Simulation summary

[DFT-r2SCAN] SnAs2O5 [C2/c]: net magnetic moment μ = 0.00 Bohr magnetons per atom
[r2SCAN+rVV10] 3R-copper indium oxide: net magnetic moment μ = 0.00 Bohr magnetons per atom